Simulation summary

Calculations on an H atom (neighbours Ga at 1.55 Å (which has 3 O); nearest O at 2.71 and 2.74 Å) at an O vacancy holding one H (charge -1; as H on metal; the missing O was bonded to 2 Ga and 1 Zn; nearest metals Ga at 1.6 Å, Zn at 1.6 Å, Ga at 1.9 Å, Zn at 3.6 Å and Ga at 3.8 Å) in amorphous InGaZnO₄ with HSE06 on r²SCAN geometries (remark: such values missed their lab check, which had only other elements; a learned potential made the glass; metals trap two of the electrons, and in HSE06 such forms are almost never as stable as charge +1; includes a lasting rearrangement of the glass) yield a ²H quadrupolar coupling constant (C_Q) of 0.080 MHz and an asymmetry parameter η of the electric field gradient tensor of 0.01.